Calculated properties

Crystal	Case	Functional	Remark	Result
a regular Ge-Ge bond with added F near the interface of GeO2 on Ge(001)	1.1 Å into the Ge from interface 1	TASK	one site in one model; one charge is only metastable; the same calculation in HSE06 missed its lab check	thermodynamic charge-state transition energy (0/-1) from the top of the germanium valence band -0.12 eV
single Ge vacancy in the near-interface region of SiO2 on (001)-oriented Ge	Δz = 3.4 Å into Ge from interface 1, site with coordination 4 (all Ge)	hybrid DFT (HSE06)	one site in one model; one charge is only metastable; not converged with the cell's size; this method missed its lab check	thermodynamic charge-state transition energy (-2/-3) from the top of the germanium valence band 0.80 eV; energy from the -2/-3 defect level up to the conduction band minimum of germanium -0.13 eV; (-2/-3) charge transition level above the VBM of amorphous SiO2 4.19 eV; (-2/-3) charge transition level below the CBM of amorphous SiO2 3.28 eV; thermodynamic charge-state transition energy (-3/-4) from the top of the germanium valence band 1.06 eV; energy from the -3/-4 defect level up to the conduction band minimum of germanium -0.40 eV
near-interface O interstitial in HfO2/Ge(001)	5.9 Å into the amorphous HfO2 from interface 1, the upper (001) face of Ge against HfO2, bonded to 3 Hf + 1 O at charge 0, bonded to 3 Hf at charge -2	DFT (r2SCAN)	one site in one model; a metastable level in HSE06; the same calculation in HSE06 missed its lab check	thermodynamic charge-state transition energy (0/-1) from the top of the germanium valence band 0.25 eV